DFT results

Calculations on Mo on Ta's site in ZrTaN3 in Pnma with the study of a defect (r2SCAN, against HSE06's band edges) yield a defect's formation energy in mid-gap, under the growth that favours it of 0.41 eV and a defect's formation energy in mid-gap on its cheapest site, under the growth that favours it of 0.41 eV. With the study of a defect (r2SCAN+rVV10, against HSE06's band edges), we obtain for Kᵢ in AsS₂Sb₂ in No. 12 a defect's formation energy in mid-gap, under the growth that favours it of 3.20 eV and an interstitial's formation energy in mid-gap, from its element of 0.78 eV. With the study of a defect (r2SCAN, against HSE06's band edges, with one trapped carrier's self-interaction removed), we obtain for Sn on Te's site in Bi2TeO6 in Cmce a defect's formation energy in mid-gap, under the growth that favours it of 1.71 eV. Calculations on Coᵢ in Ruddlesden–Popper O₁₀Sr₄Ti₃ with the study of a defect (r2SCAN, against HSE06's band edges) yield a defect's formation energy in mid-gap, under the growth that favours it of 1.43 eV and an interstitial's formation energy in mid-gap, from its element of 1.43 eV. With the study of a defect (r2SCAN, against HSE06's band edges), we obtain for Fe_B in B₇Mg in No. 74 a defect's formation energy in mid-gap, under the growth that favours it of 3.51 eV. Calculations on As on Se's site in Ga4SnSb2Se in I-42m with the study of a defect (r2SCAN+rVV10, against HSE06's band edges) yield a defect's formation energy in mid-gap, under the growth that favours it of -0.07 eV. With the study of a defect (r2SCAN+rVV10, against HSE06's band edges, with one trapped carrier's self-interaction removed), we obtain for Pᵢ in ordered Mg₀.₇₅Hg₀.₂₅Te in No. 215 a defect's formation energy in mid-gap, under the growth that favours it of 2.33 eV and an interstitial's formation energy in mid-gap, from its element of 2.32 eV. With the study of a defect (r2SCAN+rVV10, against HSE06's band edges), we obtain for Sᵢ in ordered In₀.₇₅Al₀.₂₅As in No. 215 a defect's formation energy in mid-gap, under the growth that favours it of 2.18 eV. With the study of a defect (r2SCAN+rVV10, against HSE06's band edges), we obtain for interstitial Li in N6S5 in C2/c a defect's formation energy in mid-gap, under the growth that favours it of -0.15 eV and an interstitial's formation energy in mid-gap, from its element of -2.41 eV. Calculations on Clᵢ in monoclinic GeP with the study of a defect (r2SCAN+rVV10, against HSE06's band edges) yield a defect's formation energy in mid-gap, under the growth that favours it of 2.85 eV and an interstitial's formation energy in mid-gap, from its element of 1.03 eV. Calculations on Cuᵢ in Ge₆₄Pd in No. 166 with the study of a defect (r2SCAN, against HSE06's band edges) yield a defect's formation energy in mid-gap, under the growth that favours it of 1.45 eV and an interstitial's formation energy in mid-gap, from its element of 1.45 eV. With the study of a defect (r2SCAN, against HSE06's band edges), we obtain for Hᵢ in Lu₂O₇Zr₂ in No. 12 a defect's formation energy in mid-gap, under the growth that favours it of 0.61 eV. With the study of a defect (r2SCAN, against HSE06's band edges), we obtain for interstitial Ge in BaSi4O9 in P321 a defect's formation energy in mid-gap, under the growth that favours it of 4.24 eV and an interstitial's formation energy in mid-gap, from its element of 4.24 eV. Calculations on Caᵢ in Ga₆O₁₄Sr₅ in No. 14 with the study of a defect (r2SCAN, against HSE06's band edges) yield a defect's formation energy in mid-gap, under the growth that favours it of 0.66 eV and an interstitial's formation energy in mid-gap, from its element of -2.00 eV. With the study of a defect (r2SCAN, against HSE06's band edges), we obtain for Fᵢ in Al₅C₃N in No. 194 a defect's formation energy in mid-gap, under the growth that favours it of 3.27 eV and an interstitial's formation energy in mid-gap, from its element of -1.76 eV. With the study of a defect (r2SCAN, against HSE06's band edges), we obtain for interstitial O in Ba2Si5N8 in Pmn21 a defect's formation energy in mid-gap, under the growth that favours it of 4.52 eV and an interstitial's formation energy in mid-gap, from its element of 0.18 eV. With the study of a defect (r2SCAN, against HSE06's band edges, with one trapped carrier's self-interaction removed), we obtain for As_Te in Ag₂HfO₆Te in No. 146 a defect's formation energy in mid-gap, under the growth that favours it of 1.68 eV. Calculations on N on S's site in Ba3SiS5 in Pnma with the study of a defect (r2SCAN+rVV10, against HSE06's band edges) yield a defect's formation energy in mid-gap, under the growth that favours it of 1.83 eV. Calculations on Liᵢ in ordered CdSe₀.₇₅S₀.₂₅ in No. 31 with the study of a defect (r2SCAN, against HSE06's band edges) yield a defect's formation energy in mid-gap, under the growth that favours it of -0.11 eV and an interstitial's formation energy in mid-gap, from its element of -1.56 eV. Calculations on interstitial Ag in Cu2HgSiTe2S2 in C2 with the study of a defect (r2SCAN, against HSE06's band edges) yield a defect's formation energy in mid-gap, under the growth that favours it of 1.10 eV and an interstitial's formation energy in mid-gap, from its element of 1.04 eV. Calculations on Cu on Al's site in SrAl4O7 in C2/c with the study of a defect (r2SCAN, against HSE06's band edges) yield a defect's formation energy in mid-gap, under the growth that favours it of 0.99 eV. With the study of a defect (r2SCAN, against HSE06's band edges), we obtain for Va_Li in Li₂NbO₆Ta in No. 146 a defect's formation energy in mid-gap, under the growth that favours it of 0.59 eV.